| Formula | Space group | System | Theory | Result | measured |
|---|---|---|---|---|---|
| CrRh3 | P-6m2 | (11-20) surface, 4.0 Å film | PBEsol | N(E) within ~0.2 eV of E<sub>F</sub> 1.524 states/eV per atom | - |
| Rh2O3(II)-type Al<sub>2</sub>O<sub>3</sub> | - | Cd<sub>Al</sub>, 1 out of 16 | HSE06 | calculated widest gap in the density of states around E<sub>F</sub> 5.529 eV; calculated energy gap between occupied and unoccupied states 0.738 eV; net spin magnetisation per cell 1 μ_B; largest local magnetic moment (spin contribution) 0.246 μ_B | undoped Al2O3 (phase not stated): band gap = 8.8 eV |
| monoclinic Pd<sub>2</sub>Te<sub>2</sub>SeS | P2<sub>1</sub> | neutral S<sub>Te</sub> (site 1 of 2), simulation box of 24 atoms | HSEsol+SOC | calculated widest gap in the density of states around E<sub>F</sub> 0.567 eV; calculated energy gap between occupied and unoccupied states 0.567 eV | - |
| Cs2GaH4F | P4/mmm | - | HSE06 | length of lattice vector a 6.226 angstrom; c 4.268 angstrom; mass density 3.599 g/cm^3; mean distance to the closest neighbouring atom 2.118 angstrom; avg. distance from F to its 2 NNs 2.134 angstrom | - |
| orthorhombic intermetallic Fe<sub>2</sub>MoMn | Immm | - | PBEsol | calculated bandgap 0.00 eV | - |
| tetragonal hafnium silicide (Hf<sub>3</sub>Si<sub>2</sub>) | P4/mbm | Ir<sub>Si</sub>, 1 out of 12 | HISS | N(E) within ~0.4 eV of E<sub>F</sub> 0.480 states/eV per atom | - |
| monoclinic WMoS<sub>3</sub>Se | Cm | - | LDA | calculated widest gap in the density of states around E<sub>F</sub> 0.825 eV; calculated energy gap between occupied and unoccupied states 0.825 eV | - |
| Hf4RhCu | P4/mmm | neutral Hf vacancy (next to 4 Cu and 9 Hf), 24-atom cell | HSE06 | N(E) within ~0.4 eV of E<sub>F</sub> 0.650 states/eV per atom | - |
| WB4 | P63/mmc | (10-10) surface, 10.2 Å film | HSE06 | workfunction 5.46 eV | - |
| monoclinic intermetallic PdPt<sub>3</sub>Ni<sub>6</sub> | Pm | - | HISS | calculated bandgap 0.00 eV | - |
| CaPdPtGe2 | I-4m2 | - | MGGAC | N(E) within ~0.2 eV of E<sub>F</sub> 0.479 states/eV per atom | - |
| (110)-oriented tetragonal intermetallic V<sub>4</sub>CrCo surface | P4/mmm | d<sub>slab</sub> = 4.1 Å | r2SCAN | surface energy γ 2.89 J/m^2 | - |